We ran mBEEF on Ag5O4SbSe (P4/nmm, No. 129) and found that its calculated minimum direct band gap is 0.648 eV.
When MoNi7 (P-6m2, No. 187) (+1% biaxial strain in the (0001) plane) is calculated with DFT (LDA), the volume is 11 Å³ per atom.
When C8H10N2O6 (P1, No. 1) (+2.4% uniaxial strain along [100], other dimensions held) is calculated with PET-MAD-S 1.6+D3(BJ) (machine-learned potential), the elastic strain energy is 0.669 meV/atom and the axial stress under uniaxial loading (tensile positive) is 0.920 GPa.
We ran DFT-PBEsol on Ni4Ta3 (I4/mmm, No. 139) (-1% uniaxial strain along [100]) and found that its volume is 13 Å³ per atom.
When AgAuCu3In (P-3m1, No. 164) (P-3m1 order with 100% unlike pairs) is calculated with r²SCAN+D3(BJ)-ATM+SOC, the average DOS within approximately ±0.4 eV of the Fermi level is 0.284 states/eV per atom and the energy per atom referenced to the P3m1 atomic arrangement is 4.394 meV/atom.
When Cl4S2Sb4SeTe (Cm, No. 8) is calculated with DFT (LDA), the mh* (harmonic average over directions) is 1.346 m0.
We ran DFT-HSE06 on triiron aluminide (Fm-3m, No. 225) (+1.5% uniaxial strain along [110], other dimensions held) and found that its magnetic moment is 2.0 μB per atom. In the lab, unstrained Fe3Al (Fm-3m) shows a saturation moment per atom of 1.3 μB.
When As3Be4Rb (P4/mmm, No. 123) is calculated with AM05, the conduction-band effective mass is 0.38 m0.
We ran DFT-r2SCAN on Al2CoRh (P4/mmm, No. 123) (P4/mmm order with 67% unlike pairs) (remark: doubtful) and found that its average DOS within approximately ±0.4 eV of the Fermi level is 0.257 states/eV per atom, its degree of spin polarisation around EF is 28.92 % and its maximum spin magnetic moment on a single atom is 0.810 Bohr magnetons.
We ran DFT-HSE06 on RhSn4 (P3_121, No. 152) (+2% biaxial strain in the (11-20) plane, other dimensions held) and found that its calculated band gap is 0.0 eV.
We ran PET-OMat-S (machine-learned potential) on In3La2S6Y (C2/m, No. 12) (+2.25% biaxial strain in the (010) plane) and found that its volume is 29 Å³ per atom.
We ran DFT-PBEsol on Ag4Au3Sr2 (Fmmm, No. 69) (-1.5% uniaxial strain along [001]) and found that its volume is 21 Å³ per atom.
We ran DFT-PBEsol on Cr5Ir (P4/mmm) (+3% biaxial strain in the (001) plane, other dimensions held) (remark: doubtful) and found that its magnetic moment is 0.3 μB per atom.
When AlGaN4Sc2 (I-4, No. 82) (+1.5% uniaxial strain along [110]) is calculated with DFT-r2SCAN, the cell parameter along the c axis is 9.033 angstrom, the theoretical density is 3.991 g/cm^3, the ⟨dNN⟩ is 1.964 angstrom, the smallest first-neighbour distance of gallium is 1.975 angstrom, the maximum distance from Ga to its first-shell neighbors is 1.978 angstrom and the average strain perpendicular to the loading direction is -0.598 %.
We ran OFR2 on Cs2CuTe2 (C2/m) (on the lattice of Cs2PdTe2) and found that its calculated band gap is 0.0 eV.
We ran DFT-PBEsol on Ca2Cl2HgO2 (C2/m, No. 12) and found that its ΔEf is -2.1 eV/atom.